- aqueous [In(C2O4)3]³⁻, distorted octahedral, singlet, ligand bound by 6 carboxyl O; ligand, in any protonation state: oxalate: ωB97M-V/SMD//B3LYP-D4 with no outer waters net atomic charge of indium from intrinsic atomic orbitals 1.57 e, mean intrinsic atomic orbital charge per oxalate ligand -1.52 e
- [In(C<sub>5</sub>H<sub>5</sub>N)(H<sub>2</sub>O)<sub>5</sub>]³⁺(aq), octahedral, singlet, ligand bound by 1 ring N; ligand, in any protonation state: pyridine: ωB97M-V/SMD//B3LYP-D4 with no outer waters net atomic charge of indium from intrinsic atomic orbitals 1.71 e, intrinsic atomic orbital charge on the pyridine ligand 0.32 e, mean IAO partial charge on the H₂O ligands 0.20 e, maximum hydrogen IAO charge 0.448 e